Simulation summary

Calculations on an O vacancy near the interface of orthorhombic Hf0.5Zr0.5O2(100) on amorphous Al2O3 (3.9 Å into the amorphous Al2O3 from interface 2, at a site bonded to 3 Al) with HSE06 hybrid DFT (remark: one site in one model; a metastable level; a nearby site is lower; a lower state of another sort isn't counted; includes a wider rearrangement of the stack; not converged with the cell's size; a lower structure may be missing; this method missed its lab check; includes rebonding) yield a Franck–Condon level for the +1 → +2 charge change, measured up from the VBM of orthorhombic Hf$_{0.5}$Zr$_{0.5}$O$_{2}$ of 1.99 eV, a structural relaxation energy after vertical charging, q = +1 to q = +2 of 3.12 eV and a mass-weighted displacement ΔQ between charge states +2 and +1 of 18.2 amu^½ Å.